PBEsol run on Hf4ZnAlC2 [P-6m2] finished: minimum optical phonon frequency ω_min at the Γ point (imaginary modes negative) = 44.44 cm-1
r²SCAN run on Ni2B [I4/mcm], -1% biaxial strain in the (001) plane finished: density of states within about 0.2 eV of the Fermi energy = 0.553 states/eV per atom, total energy per atom referenced to zero strain = 2.687 meV atom⁻¹, mean in-plane stress σ_∥ (positive = tensile) = -5.265 GPa